Computed values

| crystal | system | theory | remark | initial-state O 1s core-level shift (CLS) from the mean O binding energy in the defect-free film [eV] | defect-induced initial-state shift in the O 1s binding energy of the same atom [eV] |
|---|---|---|---|---|---|
| InGaZnO₄ (amorphous, quench rate = 3 K/ps) | O atom (bonded to 1 In, 1 Ga and 2 Zn; 2.84 Å from the defect) at an O vacancy holding one H (charge +1; as H on metal; the missing O was bonded to 3 In and 1 Zn; nearest metals In at 2.1 Å, In at 2.1 Å, In at 2.5 Å, Zn at 2.7 Å and Ga at 3.1 Å) | DFT-r2SCAN | not checked against measurements; a learned potential made the glass; without the cell's charged background, about 0.2 eV higher per unit of positive charge; with the core hole its sign may differ | 0.76 | 0.31 |